crystal  space group  case  theory  remark  total magnetization of the cell [μ_B]  largest atomic spin magnetic moment [μ_B]
Ba2ZrTiO6  Fm-3m  Sb substituting for Ti, 1 in 4  r²SCAN+rVV10  doubtful  0.333  0.073